orthorhombic MgFe2B4 (space group No. 71) by DFT-r2SCAN -> absorption of a small sphere in water (400 to 700 nm) 16 μm²/μm³, absorption of a small sphere in water (700 to 1350 nm) 4.2 μm²/μm³
orthorhombic TaMoB2 (space group No. 38) by DFT-r2SCAN -> absorption of a small sphere in water (400 to 700 nm) 15 μm²/μm³, absorption of a small sphere in water (700 to 1350 nm) 5.0 μm²/μm³
tetragonal Ni2Cu (space group No. 139) by DFT-r2SCAN -> absorption of a small sphere in water (400 to 700 nm) 16 μm²/μm³, absorption of a small sphere in water (700 to 1350 nm) 3.1 μm²/μm³
orthorhombic CaAg7Al5 (space group No. 44) by DFT-r2SCAN -> absorption of a small sphere in water (400 to 700 nm) 15 μm²/μm³, absorption of a small sphere in water (700 to 1350 nm) 3.8 μm²/μm³